Simulation summary

V10Mn in C2/m, (100) surface, 20.6 Å film | DFT (r2SCAN) | γ$_{surf}$ 3.00 J/m^2
SnCuAg₂Se₄ in No. 121, (100) face, 14.2 Å thick film | hybrid DFT (HSE06) (remark: doubtful: it includes the strain energy of another functional's geometry) | γ$_{surf}$ 0.47 J/m^2